Calculations on In4Al3GaS2Se6 (P3m1) with PET-OMat-S+D3(BJ) (machine-learned potential) (remark: doubtful: the cell and its end members may not have kept one structure) yield a ΔH_mix relative to In2Ga2SSe3 (P3m1) and In2Al2SSe3 (P3m1) of -5.033 meV atom⁻¹.